First-principles data

Al2O3 on cation-terminated In0.5Ga0.5As(001), O atom (bonded to 1 Al at 1.77 Å and 1 Ga at 1.80 Å with an angle of 116°; 1.8 Å from the defect's centre; 0.1 Å into the amorphous Al2O3 from the interface) at a Ga dangling bond (backed by two As and one O) (charge +1; 0.9 Å into the In0.5Ga0.5As from the interface) in a stack
functional: r2SCAN ΔSCF on HSE06 geometries
remark: atoms' shifts narrowly missed their lab check; one small model of the interface; the alloy is an ordered stand-in
core-level O 1s binding-energy shift (relative to the mean line inside the amorphous Al2O3 without the defect): -0.91 eV

alpha-quartz SiO2 (space group P3221), Te on O's site, charge 0, atom: O with 2 Si at 1.61 to 1.62 Å, 4.9 Å from the defect
functional: r2SCAN ΔSCF
remark: such values missed their lab check
core-level O 1s binding-energy shift (relative to the perfect crystal): -0.18 eV
initial-state part of the O 1s shift (relative to the perfect crystal): -0.16 eV
final-state (screening) part of the O 1s shift (relative to the perfect crystal): -0.02 eV

low-density a-InGaZnO$_4$ (ρ = 5.53 g/cm³), O atom (neighbours Ga at 1.86 Å (which has 4 O), Ga at 1.89 Å (3 O), Zn at 2.11 Å (3 O), Zn at 2.11 Å (4 O); 3.13 Å from the defect) at an O vacancy holding one H (charge -1; as H on metal; the missing O was bonded to 3 In and 1 Ga; nearest metals Ga at 1.9 Å, In at 2.6 Å, In at 2.7 Å, In at 3.1 Å and Ga at 3.2 Å)
functional: HSE06 ΔSCF on r2SCAN geometries
remark: not checked against measurements; a learned potential made the glass; metals trap two of the electrons, and in HSE06 such forms are almost never as stable as charge +1; includes a lasting rearrangement of the glass; without the cell's charged background, about 0.2 eV higher per unit of positive charge
core-level O 1s binding-energy shift (relative to its element's mean in the defect-free film): 0.59 eV

α-Al$_2$O$_3$, arsenic substituting for aluminum (AsAl), charge +2, atom: O with 1 As at 1.80 Å and 3 Al at 1.93 to 2.12 Å, 1.8 Å from the defect
functional: r2SCAN ΔSCF
remark: such values missed their lab check
core-level O 1s binding-energy shift (relative to the perfect crystal): 1.70 eV
initial-state part of the O 1s shift (relative to the perfect crystal): 2.17 eV
final-state (screening) part of the O 1s shift (relative to the perfect crystal): -0.47 eV

amorphous In-Ga-Zn oxide (In:Ga:Zn = 3:1:1), O atom (neighbours In at 2.07 Å (which has 5 O), In at 2.18 Å (6 O), In at 2.25 Å (6 O)), defect-free, quenched sample 4
functional: HSE06 ΔSCF on r2SCAN geometries
remark: not checked against measurements; a learned potential made the glass
core-level O 1s binding-energy shift (relative to its element's mean in the defect-free film): -0.76 eV

monoclinic ZrO2 (space group P21/c), Bi on Zr's site, charge +1, atom: O with 1 Bi at 2.14 Å and 3 Zr at 2.21 to 2.31 Å, 2.1 Å from the defect
functional: PBEsol ΔSCF on r2SCAN geometries
remark: such values missed their lab check
core-level O 1s binding-energy shift (relative to the same site in the perfect crystal): 0.37 eV
core-level O 1s binding-energy shift (relative to the mean over O's sites in the perfect crystal): 0.59 eV

amorphous mixed oxide of indium, gallium and zinc in the atomic proportions 2:3:1, O atom (neighbours Ga at 1.95 Å (which has 5 O), Zn at 1.99 Å (4 O), In at 2.13 Å (6 O); 3.48 Å from the defect) at an O vacancy (charge 0; the missing O was bonded to 1 In and 2 Ga; nearest metals In at 1.4 Å, Ga at 2.0 Å, Ga at 2.5 Å, Zn at 3.5 Å and Ga at 3.5 Å)
functional: HSE06 ΔSCF on r2SCAN geometries
remark: not checked against measurements; a learned potential made the glass
core-level O 1s binding-energy shift (relative to its element's mean in the defect-free film): -0.18 eV

monoclinic HfO$_2$ (space group P2$_1$/c), hydrogen–oxygen complex (H$_{i}$–O$_{i}$), charge +1, on the O site with 3 Hf at 2.04 to 2.14 Å, atom: O with 1 H at 0.98 Å, 3 Hf at 2.19 to 2.30 Å and 2 O at 2.51 to 2.53 Å, 1.0 Å from the defect
functional: r2SCAN ΔSCF
remark: such values missed their lab check
core-level O 1s binding-energy shift (relative to the same site in the perfect crystal): 2.34 eV
core-level O 1s binding-energy shift (relative to the mean over O's sites in the perfect crystal): 2.10 eV
initial-state part of the O 1s shift (relative to the same site in the perfect crystal): 1.69 eV
final-state (screening) part of the O 1s shift (relative to the same site in the perfect crystal): 0.65 eV

nitrided 4H-SiC/SiO$_2$ stack with (0001) and (000-1) interfaces, O atom (bonded to 2 Si at 1.64 to 1.67 Å with an angle of 122°; 4.5 Å from the defect's centre; 0.9 Å into the amorphous SiO2 from the interface at the Si face (0001) of 4H-SiC) at an O vacancy (charge 0; 3.0 Å into the amorphous SiO2 from the interface at the Si face (0001) of 4H-SiC) in a stack
functional: HSE06 ΔSCF
remark: atoms' shifts narrowly missed their lab check; one small model of the interface
core-level O 1s binding-energy shift (relative to the same atom without the defect): -0.02 eV

TiN(001)/a-HfO$_2$/TiN(001) MIM structure with 5.2 added oxygen atoms per nm², O atom (bonded to 3 Hf at 1.99 to 2.15 Å; 4.1 Å into the amorphous HfO2 from the electrode's outer plane) in a stack
functional: r2SCAN ΔSCF
remark: atoms' shifts narrowly missed their lab check; one small model of the interface; the stack has a lower, rebuilt form; the shift's zero is unsure by a few tenths of an eV
core-level O 1s binding-energy shift (relative to the mean line 3 to 5.5 Å from the metal in the amorphous HfO2): -0.43 eV

amorphous mixed oxide of indium, gallium and zinc in the atomic proportions 5:1:3, O atom (neighbours Ga at 1.84 Å (which has 4 O), Zn at 1.94 Å (4 O), In at 2.08 Å (5 O); 3.46 Å from the defect) at an O vacancy (charge +2; the missing O was bonded to 3 In and 1 Zn; nearest metals Zn at 2.1 Å, In at 2.5 Å, In at 2.8 Å, In at 2.9 Å and Zn at 3.2 Å)
functional: HSE06 ΔSCF on r2SCAN geometries
remark: not checked against measurements; a learned potential made the glass; includes a lasting rearrangement of the glass; without the cell's charged background, about 0.2 eV higher per unit of positive charge
core-level O 1s binding-energy shift (relative to its element's mean in the defect-free film): 0.63 eV

amorphous In-Zn-O with In:Zn = 1:1, O atom (neighbours Zn at 1.85 Å (which has 4 O), In at 2.13 Å (6 O), In at 2.19 Å (6 O); 3.82 Å from the defect) at an O vacancy (charge 0; the missing O was bonded to 4 In; nearest metals In at 1.7 Å, In at 2.2 Å, In at 2.3 Å, In at 2.6 Å and Zn at 3.1 Å)
functional: r2SCAN ΔSCF
remark: not checked against measurements; a learned potential made the glass; includes a lasting rearrangement of the glass
core-level O 1s binding-energy shift (relative to its element's mean in the defect-free film): -0.52 eV

Ga$_2$O$_3$ in the amorphous state, O atom (neighbours Ga at 1.92 Å (which has 5 O), Ga at 1.94 Å (6 O), Ga at 1.96 Å (5 O); 3.09 Å from the defect) at an O vacancy holding one H (charge +1; as H on metal; the missing O was bonded to 3 Ga; nearest metals Ga at 1.7 Å, Ga at 1.8 Å, Ga at 2.4 Å, Ga at 3.0 Å and Ga at 3.1 Å)
functional: r2SCAN ΔSCF
remark: not checked against measurements; a learned potential made the glass; includes a lasting rearrangement of the glass; without the cell's charged background, about 0.2 eV higher per unit of positive charge
core-level O 1s binding-energy shift (relative to its element's mean in the defect-free film): -1.04 eV

amorphous mixed oxide of indium, gallium and zinc in the atomic proportions 10:1:1, O atom (of a hydroxyl; neighbours In at 2.12 Å (which has 6 O), In at 2.12 Å (5 O); H at 0.992 Å; 0.99 Å from the defect) at interstitial H (charge -1; as a hydroxyl; nearest metals In at 2.6 Å, In at 2.6 Å, In at 2.6 Å, In at 2.7 Å and In at 3.4 Å)
functional: r2SCAN ΔSCF
remark: a learned potential made the glass; it may ionize in a larger cell; metals trap two of the electrons, and in HSE06 such forms are almost never as stable as charge +1; without the cell's charged background, about 0.2 eV higher per unit of positive charge
core-level O 1s binding-energy shift (relative to its element's mean in the defect-free film): 1.09 eV

amorphous mixed oxide of indium, gallium and zinc in the atomic proportions 2:1:2, O atom (neighbours Ga at 1.79 Å (which has 4 O), In at 2.09 Å (5 O), In at 2.13 Å (5 O); 2.31 Å from the defect) at an O vacancy holding one H (charge +1; as H on metal; the missing O was bonded to 2 In, 1 Ga and 1 Zn; nearest metals Zn at 1.9 Å, In at 2.2 Å, Ga at 2.4 Å, In at 2.6 Å and Zn at 3.1 Å)
functional: r2SCAN ΔSCF
remark: not checked against measurements; a learned potential made the glass; without the cell's charged background, about 0.2 eV higher per unit of positive charge
core-level O 1s binding-energy shift (relative to its element's mean in the defect-free film): 0.36 eV

HfO2/SiO2 on Si(001) (model 2), O atom (bonded to 3 Hf at 2.05 to 2.26 Å; 4.9 Å into the amorphous HfO2 from the SiO2/HfO2 interface nearest the channel's lower face) in a stack
functional: r2SCAN ΔSCF on HSE06 geometries
remark: atoms' shifts narrowly missed their lab check; one small model of the interface; includes this model's interface dipole
core-level O 1s binding-energy shift (relative to the mean line inside the amorphous SiO2 on the channel's upper face): -2.05 eV